crystal & symmetry & theory & remark & ΔH_mix relative to ZnSe (F-43m) and MgSe (F-43m) [meV atom⁻¹] \\
\hline
MgZnSe2 & P-4m2 & DFT-HSE06 & doubtful: it includes the strain energy of another functional's geometry & 11.59 \\